tetragonal ZrPt2Ni in P4/mmm, tetragonal / r2SCAN+SOC / theoretical bandgap energy 0.00 eV
rhombohedral chromium sesquisulfide (Cr2S3) in R-3c, rhombohedral / r2SCAN / magnetic moment per atom 1.20 μB/atom